Computed values

Compound & Symmetry & System & Theory & Remark & Result & lab value \\
\hline
NbCr2Si6 & C222 & - & MACE-MPA-0 (machine-learned potential) & - & isotropic shear modulus μ (Hill approximation) 143.0 GPa; Young's modulus (Voigt–Reuss–Hill average) 349.2 GPa; Poisson's ratio (Hill) 0.221; polycrystalline longitudinal sound velocity 8.759 km/s; v$_t$ (polycrystal) 5.241 km/s; θ$_D$^el 735.3 K & - \\
Mg$_7$HgSe$_6$Te$_2$ & Amm2, #38 & - & GGA-PBEsol & - & theoretical VBM–CBM gap 1.40 eV & - \\
CoNi2Si6 & Immm & - & GGA-PBEsol & - & formation energy -0.53 eV per atom & - \\
SiGe$_5$N$_8$ & Pm, #6 & (001) in-plane biaxial strain of -1.5% & LAK & - & m$_e$* 0.31 m_0 & - \\
SnHfS$_2$Se$_2$ & - & free-standing 2D crystal & r²SCAN & doubtful & work function Φ 6.13 eV & - \\
GaAl2 & P-3m1 & +1.2% biaxial strain in the (0001) plane & PET-OMat-S (machine-learned potential) & without LO-TO splitting & highest optical phonon frequency at Γ 274 1/cm & - \\
Pb$_2$FeNbO$_6$ & P4/mmm, #123 & with the lattice vectors of Ba$_2$FeNbO$_6$ & r²SCAN & - & DOS within ~0.2 eV of E$_F$ 0.099 states/eV per atom; spin polarization ratio near the Fermi energy -57.68 %; largest local magnetic moment (spin contribution) 4.074 μB & unstrained PbFe0.5Nb0.5O3 (alloy, rhombohedral perovskite, R3): ordered moment 2.55 μB (polycrystal, for Fe, 4.2 K, neutron diffraction) \\
SnGeSi & P-3m1 & -1.5% uniaxial strain along [11-20] & GGA-PBEsol & - & DOS within ~0.2 eV of E$_F$ 0.061 states/eV per atom & - \\